Computed values

gaseous CoF(CO), name: carbonylfluorocobalt | ωB97X-D3(BJ) | Co-F distance 1.788 Å | Co-C distance 1.796 Å | C-Co-F angle 180 degrees